a-ZrO2 with a crystalline Zr3Ta overlayer, with 4.5 interfacial O atoms per nm²
functional: r2SCAN meta-GGA
remark: a learned potential made the glass
work function of the parted electrode: 3.734 eV
unrelaxed work of separation: 3.653 J/m²

crystalline TiWC2 on amorphous HfO2
functional: r2SCAN meta-GGA
remark: a learned potential made the glass
work function of the parted electrode: 3.736 eV
unrelaxed work of separation: 1.543 J/m²